Calculated properties

Formula & System & Functional & Remark & Closest O(ads)–Ru(surf) contact [Å] & Carbon–hydrogen bond length in the adsorbate [Å] & C–C bond length in the adsorbate [Å] & Carbon–oxygen bond length in the adsorbate [Å] \\
\hline
CH$_{3}$CH$_{2}$O on C$_{2}$H$_{5}$-precovered Ru(0001) (4.9 C$_{2}$H$_{5}$/nm²) & cell cross-section 1.02 nm^2 & rev-vdW-DF2 & the layer has a lower arrangement that the search missed; the search may have missed a lower arrangement of the layer & 2.13 & 1.10 & 1.51 & 1.44 \\